{"compound": "NbMnB₄", "space_group": "Pmmm, no. 47", "method": "PET-OMat-S (machine-learned potential)", "formation energy per atom [eV atom⁻¹]": -0.44}
{"compound": "ordered Li₃Cd₀.₅Zn₀.₅", "space_group": "R3̄m, no. 166", "system": "(0001)-plane biaxial strain: -1.2%", "method": "PBEsol", "lattice parameter a [Å]": 4.503, "unit cell dimension c [Å]": 22.50, "density [g/cm3]": 2.767, "avg. NN distance r_NN [Å]": 2.736, "minimum first-shell distance around Li [Å]": 2.723, "d_max from Li to its first coordination shell [Å]": 3.230}
{"compound": "Ruddlesden–Popper Li₂SrNb₂O₇", "space_group": "I4/mmm, no. 139", "method": "PBEsol", "calculated E_g [eV]": 1.52}
{"compound": "WSSe", "system": "atomically thin sheet", "method": "GFN1-xTB (tight binding)", "average two-dimensional elastic modulus E_2D [N/m]": 112.1}
{"compound": "HfTaMoC₃", "space_group": "P3̄m1, no. 164", "system": "under an applied pressure of 15 GPa", "method": "r2SCAN", "calculated E_g [eV]": 0.00}
{"compound": "WNb3S7Se", "space_group": "P3m1", "system": "+1% biaxial strain in the (0001) plane", "method": "GFN1-xTB (tight binding)", "volume per atom [Å^3/atom]": 16.9}
{"compound": "Zn2SSe", "space_group": "R3m", "system": "at 1 GPa", "method": "PBE", "volume per atom [Å^3/atom]": 21.4}
{"compound": "ordered Ge₀.₂₅Si₀.₇₅O₂", "space_group": "Immm, no. 71", "system": "under +3% shear between [010] and [001]", "method": "AM05", "electron effective mass [m0]": 0.40}
{"compound": "CoPdGe₂", "space_group": "P2₁, no. 4", "method": "PET-OMat-S (machine-learned potential)", "bulk modulus K [GPa]": 106}
{"compound": "Cr₂As", "space_group": "P4/nmm, no. 129", "system": "(001)-plane biaxial strain: -1%", "method": "LDA", "net spin moment [μB/atom]": 0.00}
{"compound": "Th₂Ga", "space_group": "I4/mcm, no. 140", "method": "PBEsol", "density of electronic states g(E) within roughly 0.2 eV on either side of the Fermi level [states/eV per atom]": 0.938}
{"compound": "ordered W₀.₅Mo₀.₅O₃", "space_group": "P42₁2, no. 90", "method": "SevenNet-0 (machine-learned potential)", "volume per atom [Å^3/atom]": 14.3}